Crystal	Space group	Case	Theory	Remark	Result	measured
Pb3SnO	Pm-3m	-	PBEsol	-	lowest optical phonon at the zone centre (negative if imaginary) 32.10 cm⁻¹	-
CuPt-ordered In₀.₅Ga₀.₅As	-	-	PBEsol	-	lowest optical phonon at the zone centre (negative if imaginary) 46.74 cm⁻¹	-
Sb₂Se₂Te	R3m, rhombohedral	-	PET-MAD-S 1.6+D3(BJ) (machine-learned potential)	-	lowest optical phonon at the zone centre (negative if imaginary) 47.77 cm⁻¹	-
ordered InP₀.₅As₀.₅	P4̄m2, tetragonal	-	PET-OMAD-S (machine-learned potential)	-	lowest optical phonon at the zone centre (negative if imaginary) 58.38 cm⁻¹	-
Y₂PF₃	Cmmm, orthorhombic	at 6 GPa	r2SCAN	doubtful: two programs disagree under PBEsol	lowest optical phonon at the zone centre (negative if imaginary) -90.25 cm⁻¹	-
YAl₃O₆	R3, rhombohedral	-	SevenNet-l3i5+D3(BJ) (machine-learned potential)	-	lowest optical phonon at the zone centre (negative if imaginary) 171.6 cm⁻¹	-
greenockite (cadmium sulfide)	-	+3% biaxial strain in the (0001) plane	LDA	-	lowest optical phonon at the zone centre (negative if imaginary) 44.94 cm⁻¹	-
CuCo₂Ni	P3m1, trigonal	-	PET-OMat-S (machine-learned potential)	-	lowest optical phonon at the zone centre (negative if imaginary) 88.13 cm⁻¹	-
titanium orthosilicate (TiSiO₄)	Cmmm, orthorhombic	-	rigid-ion Morse (force field)	-	lowest optical phonon at the zone centre (negative if imaginary) 38.61 cm⁻¹	-
Cd₂ZnTe₃	Imm2, orthorhombic	-	PET-MAD-S 1.6 (machine-learned potential)	-	lowest optical phonon at the zone centre (negative if imaginary) 36.86 cm⁻¹	-
Cs2SiF6	Fm-3m	-	PBE	-	lowest optical phonon at the zone centre (negative if imaginary) 58.02 cm⁻¹	-
AgCu₂Sb	F4̄3m, cubic	at 2 GPa	r2SCAN	-	lowest optical phonon at the zone centre (negative if imaginary) 42.17 cm⁻¹	-
ordered Hf₀.₂₅Zr₀.₇₅O₂	Immm, orthorhombic	-	SevenNet-l3i5+D3(BJ) (machine-learned potential)	-	lowest optical phonon at the zone centre (negative if imaginary) 69.71 cm⁻¹	-
aluminum arsenide (AlAs)	Pa3̄, cubic	-	AM05	-	lowest optical phonon at the zone centre (negative if imaginary) 83.42 cm⁻¹	-
willemite-II silicon nitride	-	at 20 GPa	PBE	-	lowest optical phonon at the zone centre (negative if imaginary) 270.9 cm⁻¹; mean electronic relative permittivity 4.581	Si3N4 (amorphous) at ambient pressure: electronic permittivity = 3.8
V₃Mn₃Sn₂	P6̄m2, hexagonal	-	PET-OMat-S (machine-learned potential)	-	lowest optical phonon at the zone centre (negative if imaginary) 96.50 cm⁻¹	-